First-principles data

We ran HSEsol on ScSb2 [I4/mcm] and found that its calculated band gap is 0.00 eV.
We ran r²SCAN on PdCu2In [P4/mmm] and found that its volume is 14.6 Å³/atom.
We ran r²SCAN on orthorhombic Sc4Pd3AuAg4 [Imm2] and found that its volume is 17.8 Å³/atom.
We ran r2SCAN+SOC on InGaSeS [Pm] and found that its hole mass (harmonic mean over directions) is 0.684 m_e and its energy of mixing from InGaS2 and InGaSe2 in the P21/m structure is 6.34 meV/atom.
We ran r²SCAN on LaCuPt2Zn2 [Cccm] and found that its density is 11.49 g/cm³, its mean distance to the nearest neighbour is 2.653 Å, its lattice constant a is 5.311 Å, its lattice constant b is 9.703 Å, its lattice constant c is 8.111 Å and its mean distance from Cu to its 8 nearest neighbours is 2.626 Å.
We ran GGA-PBEsol on rhombohedral MgSn3S2Se2 [R3m] and found that its energy of formation is -0.64 eV/atom.
We ran DD-PBE0+SOC on monoclinic SnBr2 [C2/m] ([100] axis strained by +1.5%, remaining dimensions unchanged) and found that its calculated band gap is 2.71 eV. Experimentally, unstrained SnBr2 (Pnma) has a band gap of 3.4 eV.
When orthorhombic CdInAlO4 [Imma] (using the MgInAlO4 cell parameters) is calculated with HSE06, the calculated smallest direct gap is 3.452 eV.
When tetragonal Zn2GeTe4 [I-42m] is calculated with MACE-MPA-0+D3(BJ) (machine-learned potential), the elastic constant C44 is 21.13 GPa, the Poisson's ratio (Hill average) is 0.327, the longitudinal speed of sound in a polycrystal is 2.917 km/s, the transverse speed of sound in a polycrystal is 1.480 km/s and the elastic Debye temperature is 159.4 K.
We ran SOGGA11 on RhHf [Pm-3m] and found that its density of states within about 0.2 eV of the Fermi level is 0.862 states/eV per atom and its mean Fermi velocity is 5.687 10⁵ m/s.
We ran HSE06 on FrGe2F5 [I4/mmm] and found that its energy of formation is -2.11 eV/atom.
When Cs3TlF4 [R3m] (+2% biaxial strain in the (0001) plane, other dimensions held) is calculated with GW (G0W0 from r2SCAN), the calculated smallest direct gap is 7.332 eV.
When tetragonal Rb2MnCl5Br [I4mm] is calculated with r2SCAN+rVV10, the energy of formation is -1.79 eV/atom.
We ran HSE03 on cubic ordered Mg0.5Cd0.5Pd [Fm-3m] and found that its calculated band gap is 0.00 eV.
We ran AM05 on orthorhombic Al3GaC2O2 [Fmm2] ([010] axis strained by +1.6%, remaining dimensions unchanged) (remark: doubtful) and found that its mean electronic relative permittivity is 5.806 and its long-wavelength refractive index (mean over directions) is 2.410.
When tetragonal NiAuIn4 [P4/mmm] is calculated with HSE06, the lowest optical phonon at the zone centre (negative if imaginary) is 73.92 cm⁻¹.
We ran PET-MAD-S 1.6 (machine-learned potential) on orthorhombic AlInGa2As3Sb [Amm2] (+3% equibiaxial strain in (001)) (remark: without LO-TO splitting) and found that its top optical phonon is 309 cm-1.
When Zr2OS [P63/mmc] is calculated with MACE-MPA-0 (machine-learned potential), the volume is 15.7 Å³/atom.
We ran GGA-PBEsol on CsCl-type RhIn (-3% equibiaxial strain in (001), other strain components zero) and found that its lowest optical phonon at the zone centre (negative if imaginary) is 204.6 cm⁻¹.
We ran LDA on orthorhombic MgZr2O5 [Cmcm] and found that its energy of formation is -3.51 eV/atom.
We ran HISS on In2Al3N5 [R-3m] and found that its calculated band gap is 4.28 eV.
When orthorhombic Ti3MoSi2 [Fmm2] is calculated with GGA-PBEsol, the bulk modulus is 175 GPa.
When cubic MgRuPdIn [F-43m] is calculated with LDA, the volume is 15.2 Å³/atom.
When tetragonal B2NAs [I-42d] (using the B2NP cell parameters) is calculated with DSH, the calculated band gap is 3.23 eV.